DFT results

A surface W atom (bonded to H and 10 W; level with the adsorbate-free surface's top heavy atom; one of 2 alike) beside the adsorbed product of the step N2H4 → NHNH2* + H* (N2H4 dissociates at a bond to H) on bare W(110) (coverage 0.88 per nm²) was studied in r2SCAN ΔSCF on r2SCAN+rVV10 geometries (remark: its lab check passed, but had no case like this; the product may have lower forms), where its core-level W 4f7/2 binding energy (from the Fermi level, calibrated to one measured line) equals 31.16 eV, its core-level W 4f7/2 binding-energy shift (relative to the substrate's own line) equals -0.23 eV, its initial-state part of the W 4f7/2 shift (relative to the substrate's own line) equals -0.04 eV and its final-state (screening) part of the W 4f7/2 shift (relative to the substrate's own line) equals -0.19 eV.